Computed values

optB88-vdW//rev-vdW-DF2 gives the reaction NH3* → NH2* + H* on Mo(110) precovered with 3.6 PF3 per nm² (1.12 nm² cell) (remark: the same calculation in rev-vdW-DF2 missed its lab check on clean surfaces' barriers) an energy barrier for the surface reaction from the adsorbed initial state of 0.92 eV, a reverse activation energy relative to the separately adsorbed products of 1.53 eV and a change in transition-state energy from the clean surface, with both energies relative to the gas of -0.24 eV.
r2SCAN+rVV10//rev-vdW-DF2 predicts that the reaction CH3N(CH)CH3* → CH3N(CH)CH2* + H* on Al/Ru-terminated RuAl(110) (remark: the same calculation in rev-vdW-DF2 missed its lab check; the slab's lower magnetic state isn't used) has an energy barrier for the surface reaction from the adsorbed initial state of 0.69 eV.
rev-vdW-DF2 predicts that the surface step Ni(CO)* → Ni* + CO* on the Al/Ni-terminated (110) facet of NiAl at 4.3 Al(CH3)/nm² precoverage (0.94 nm² cell) (remark: this method missed its lab check on clean surfaces' barriers; the barrier may be too high, as the path starts above the reactants' lowest state) has an energy barrier for the surface reaction from the adsorbed initial state of 1.88 eV, a reverse activation energy relative to the separately adsorbed products of 1.26 eV and a change in transition-state energy from the clean surface, with both energies relative to the gas of -0.51 eV.
r2SCAN+rVV10//rev-vdW-DF2 predicts that the reaction SiHF* → SiH* + F* on Pt(111) (remark: the same calculation in rev-vdW-DF2 missed its lab check; the saddle has no imaginary mode on a rigid slab) has an energy barrier for the surface reaction from the adsorbed initial state of 1.67 eV.
rev-vdW-DF2 predicts that the reaction HCN* → CN* + H* on Al/Cu-terminated η2-CuAl(001) (axes b < c < a) (remark: this method missed its lab check) has an energy barrier for the surface reaction from the adsorbed initial state of 0.67 eV and a transition-state energy relative to the gas-phase reactant of -0.72 eV.
rev-vdW-DF2 predicts that the reaction Ni(CH3N(CH3)CH2CHN(CH3)CH3)* → Ni* + CH3N(CH3)CH2CHN(CH3)CH3* on Ni/Si-terminated NiSi(010) (axes b < a < c) (remark: this method missed its lab check) has an energy barrier for the surface reaction from the adsorbed initial state of 0.90 eV.
r2SCAN+rVV10//rev-vdW-DF2 gives scission of surface-bound Ru(CO)4 into surface-bound Ru(CO)3 and CO on Ru(0001) (remark: the same calculation in rev-vdW-DF2 missed its lab check; a ligand is bound by another atom than usual; it probably has a faster way to split; an earlier saddle may be higher) an energy barrier for the surface reaction from the adsorbed initial state of 0.36 eV.
RPBE//rev-vdW-DF2 predicts that the reaction AlH2Cl* → AlH2* + Cl* on Al-terminated Ni2Al3(10-11) has an energy barrier for the surface reaction from the adsorbed initial state of 0.22 eV and a transition-state energy relative to the gas-phase reactant of -1.59 eV.
optB88-vdW//rev-vdW-DF2 predicts that the formation of CH3* and H* from adsorbed CH4 on (010)-oriented ScSi with Sc/Si surface termination (Miller indices for c < a < b) (remark: the same calculation in rev-vdW-DF2 missed its lab check) has an energy barrier for the surface reaction from the adsorbed initial state of 1.21 eV and a transition-state energy relative to the gas-phase reactant of 0.93 eV.
rev-vdW-DF2 gives the reaction Ni(CO)4* → Ni(CO)3* + CO* on Si-terminated NiSi2(111) precovered with 2.6 N(CH3)2 per nm² (1.15 nm² cell) (remark: this method missed its lab check on clean surfaces' barriers; an adsorbed state may be short-lived) an energy barrier for the surface reaction from the adsorbed initial state of 0.96 eV.
RPBE//rev-vdW-DF2 predicts that loss of CH3CH(CH2)CH3 from adsorbed Al(CH3CH(CH2)CH3)Cl2, giving AlCl2* + CH3CH(CH2)CH3* on Al-terminated D023-ZrAl3(110) has an energy barrier for the surface reaction from the adsorbed initial state of 0.48 eV and a transition-state energy relative to the gas-phase reactant of -0.46 eV.
optB88-vdW//rev-vdW-DF2 gives the dissociation of adsorbed HfBr2 into adsorbed HfBr and Br on the Hf/N-terminated HfN(100) surface (remark: the same calculation in rev-vdW-DF2 missed its lab check) an energy barrier for the surface reaction from the adsorbed initial state of 1.06 eV.